Compound  System  Functional  Remark  Reaction energy of the ligand's uptake [eV]
AlOF in amorphous form  reaction AlI2* + F* + SiI4(g) → AlI3* + SiFI3(g) at a top Al atom (originally bonded to 4 F and 2 O), rebuilt surface structure, A_cell = 1.39 nm²  r2SCAN+rVV10  not checked against measurements; a state may be metastable; one site of one small amorphous model  1.08
α-AlF3 (01-12) surface with one additional AlF3 unit on it  reaction Al(CH3)2* + F* + Al(CH3)3(g) → Al(CH3)3* + AlF(CH3)2(g) at the added Al atom (originally bonded to 5 F), A = 1.92 nm² per surface cell  ωB97M-V//r2SCAN+rVV10  not checked against measurements; a state may be metastable  0.83
α-phase PdCl2(110)  reaction Pd* + CO(g) → Pd(CO)* at a top Pd atom (originally bonded to 4 Cl), A = 1.55 nm² per surface cell  r2SCAN+rVV10  not checked against measurements  -0.23
LiF(100)  reaction Li* + F* + H2(g) → LiH* + HF(g) at a top Li atom (originally bonded to 5 F), 1.18 nm² cell  HSE06-D3(BJ)//r2SCAN+rVV10  not checked against measurements  2.43
(110) ZnF2 surface  reaction Zn* + F* + CH4(g) → Zn(CH3)* + HF(g) at a top Zn atom (originally bonded to 5 F), A = 1.65 nm² per surface cell  HSE06-D3(BJ)//r2SCAN+rVV10  not checked against measurements  1.92
(10-14) MgCl2 surface  reaction Mg* + Cl* + Hacnac(g) → Mg(acnac)* + HCl(g) (acnac = 4-iminopent-2-en-2-olate) at a top Mg atom (originally bonded to 5 Cl), A = 1.56 nm² per surface cell  rev-vdW-DF2//r2SCAN+rVV10  not checked against measurements  0.10
fluorinated bixbyite In2O3(111), with 3.4 F per nm²  reaction In* + PMe3(g) → In(PMe3)* at a top In atom (originally bonded to 3 O and 3 F), 1.78 nm² cell  rev-vdW-DF2//r2SCAN+rVV10  not checked against measurements; a state may be metastable  -1.18
Si3N4(0001) (beta phase) with surface concentrations of 6.0 × 10¹⁴ F/cm² and 6.0 × 10¹⁴ NH/cm²  reaction Si* + F* + SiH4(g) → SiH* + SiH3F(g) at a top Si atom (originally bonded to 3 N and 1 F), A = 1.50 nm² per surface cell  rev-vdW-DF2//r2SCAN+rVV10  not checked against measurements  0.34
CoCl2(10-14) with an extra CoCl2 formula unit  reaction Co(py)* + pyridine(g) → Co(py)2* (py = pyridine) at the added Co atom (originally bonded to 4 Cl), A = 1.49 nm² per surface cell  HSE06-D3(BJ)//r2SCAN+rVV10  not checked against measurements  -0.76
(100) crystal face of the δ form of ZnCl2  reaction Zn* + Cl* + C2H6(g) → Zn(C2H5)* + HCl(g) at a top Zn atom (originally bonded to 4 Cl), A = 1.82 nm² per surface cell  r2SCAN+rVV10  not checked against measurements  2.22
clean α-Al2O3(0001)  reaction AlCl3(CO)* + CO(g) → AlCl3(CO)2* at a top Al atom (originally bonded to 3 O), A = 1.37 nm² per surface cell  RPBE//r2SCAN+rVV10  not checked against measurements; a state may be metastable; the last uptake includes an O atom's return to its site  0.83
GaF3(01-12) (6-fold coordinated site)  reaction Ga* + F* + Al(CH3)3(g) → Ga(CH3)* + AlF(CH3)2(g) at a top Ga atom (originally bonded to 6 F), A = 2.01 nm² per surface cell  ωB97M-V//r2SCAN+rVV10  not checked against measurements; a state may be metastable  -1.34